We ran HSE06+D3(BJ) on an O vacancy with added N near the interface of amorphous HfO2 on monolayer MoS2 (1.1 Å into the amorphous HfO2 from interface 1) (remark: one site in one model; this method missed its lab check) and found that its isotropic N-14 hyperfine coupling of the atom with the most spin (charge state +2) is 24.1 MHz. We ran HSE06 on an Al vacancy near the pseudomorphic Al0.5Ga0.5N/GaN(0001) interface (1.0 Å into the Al0.5Ga0.5N from interface 2, the N-face (000-1) of GaN against Al0.5Ga0.5N, site bonded to 4 N) (remark: one site in one model; this method missed its lab check) and found that its isotropic N-14 hyperfine coupling of the atom with the most spin (charge state -2) is 34.8 MHz. When N on O's site near the interface of Al2O3 on GaN(0001) (1.8 Å into the amorphous Al2O3 from interface 2, the N face, (000-1), of GaN against Al2O3, at a site bonded to 3 Al) is calculated with HSE06 (remark: one site in one model; this method missed its lab check), the isotropic N-14 hyperfine coupling of the atom with the most spin (charge state +2) is 36.5 MHz. When O_i near the Al2O3/Al0.25Ga0.75N(0001) interface (0.5 Å into the Al0.25Ga0.75N from interface 1, the Ga face, (0001), of Al0.25Ga0.75N against Al2O3, bonded to 1 Al + 3 Ga at charge +2, bonded to 1 Al + 2 Ga at charge -2) is calculated with HSE06 (remark: one site in one model; the defect moves or rebonds away from this site; this method missed its lab check), the isotropic N-14 hyperfine coupling of the atom with the most spin (charge state +1) is 26.9 MHz.